When La$_{2}$CrO$_{6}$ (space group C2/c) is calculated with DFT (r2SCAN), the linear strain along a (%) per 1% increase in volume is 0.38, the relative change in lattice constant b (%) for a volume expansion of 1% is 0.28 and the Δc/c$_{0}$ in percent at a ΔV/V$_{0}$ of 1% is 0.35.
When In$_{2}$TeSe$_{2}$ (space group I4$_{1}$md) is calculated with r²SCAN+rVV10, the linear strain along a (%) per 1% increase in volume is 0.30 and the Δc/c$_{0}$ in percent at a ΔV/V$_{0}$ of 1% is 0.41.
We ran r²SCAN+U on BaMnP2O7 (space group P-1) and found that its linear strain along a (%) per 1% increase in volume is 0.06, its relative change in lattice constant b (%) for a volume expansion of 1% is 0.75 and its Δc/c$_{0}$ in percent at a ΔV/V$_{0}$ of 1% is 0.25.
We ran DFT (r2SCAN) on wurtz-stannite Li$_{2}$CdGeS$_{4}$ and found that its linear strain along a (%) per 1% increase in volume is 0.23, its relative change in lattice constant b (%) for a volume expansion of 1% is 0.46 and its Δc/c$_{0}$ in percent at a ΔV/V$_{0}$ of 1% is 0.31.
When HfFeSi (space group Pnma) is calculated with DFT (r2SCAN), the linear strain along a (%) per 1% increase in volume is 0.31, the relative change in lattice constant b (%) for a volume expansion of 1% is 0.35 and the Δc/c$_{0}$ in percent at a ΔV/V$_{0}$ of 1% is 0.34.
We ran r²SCAN+U on Cs2CoSiO4 (space group Cmc21) and found that its linear strain along a (%) per 1% increase in volume is 0.15, its relative change in lattice constant b (%) for a volume expansion of 1% is 0.58 and its Δc/c$_{0}$ in percent at a ΔV/V$_{0}$ of 1% is 0.27.
We ran DFT (r2SCAN) on Mg5CdS6 (space group C2/m) and found that its linear strain along a (%) per 1% increase in volume is 0.33, its relative change in lattice constant b (%) for a volume expansion of 1% is 0.34 and its Δc/c$_{0}$ in percent at a ΔV/V$_{0}$ of 1% is 0.33.
We ran DFT (r2SCAN) on CuInSeS (space group I212121) and found that its linear strain along a (%) per 1% increase in volume is 0.35, its relative change in lattice constant b (%) for a volume expansion of 1% is 0.32 and its Δc/c$_{0}$ in percent at a ΔV/V$_{0}$ of 1% is 0.33.
We ran DFT (r2SCAN) on grossite (CaAl$_{4}$O$_{7}$) and found that its linear strain along a (%) per 1% increase in volume is 0.39, its relative change in lattice constant b (%) for a volume expansion of 1% is 0.33 and its Δc/c$_{0}$ in percent at a ΔV/V$_{0}$ of 1% is 0.30.
We ran DFT (r2SCAN) on LaCoC$_{2}$ (space group Cc) and found that its linear strain along a (%) per 1% increase in volume is 0.36, its relative change in lattice constant b (%) for a volume expansion of 1% is 0.37 and its Δc/c$_{0}$ in percent at a ΔV/V$_{0}$ of 1% is 0.27.
We ran DFT (r2SCAN) on NH$_{4}$La(SO$_{4}$)$_{2}$ (space group P2$_{1}$/m) and found that its linear strain along a (%) per 1% increase in volume is 0.27, its relative change in lattice constant b (%) for a volume expansion of 1% is 0.33 and its Δc/c$_{0}$ in percent at a ΔV/V$_{0}$ of 1% is 0.47.
We ran DFT (r2SCAN) on alpha-Y$_{2}$Si$_{2}$O$_{7}$ and found that its linear strain along a (%) per 1% increase in volume is 0.29, its relative change in lattice constant b (%) for a volume expansion of 1% is 0.33 and its Δc/c$_{0}$ in percent at a ΔV/V$_{0}$ of 1% is 0.38.
When CuMgPtO$_{4}$ (space group Imma) is calculated with DFT (r2SCAN), the linear strain along a (%) per 1% increase in volume is 0.48, the relative change in lattice constant b (%) for a volume expansion of 1% is 0.27 and the Δc/c$_{0}$ in percent at a ΔV/V$_{0}$ of 1% is 0.25.
We ran DFT (r2SCAN) on Y$_{3}$GaS$_{6}$ (space group Cmc2$_{1}$) and found that its linear strain along a (%) per 1% increase in volume is 0.29, its relative change in lattice constant b (%) for a volume expansion of 1% is 0.42 and its Δc/c$_{0}$ in percent at a ΔV/V$_{0}$ of 1% is 0.29.
We ran DFT (r2SCAN) on Ti$_{5}$Ga$_{3}$ (space group P6$_{3}$/mcm) and found that its linear strain along a (%) per 1% increase in volume is 0.30 and its Δc/c$_{0}$ in percent at a ΔV/V$_{0}$ of 1% is 0.39.
When LuV$_{6}$Sn$_{6}$ (space group P6/mmm) is calculated with DFT (r2SCAN), the linear strain along a (%) per 1% increase in volume is 0.33 and the Δc/c$_{0}$ in percent at a ΔV/V$_{0}$ of 1% is 0.34.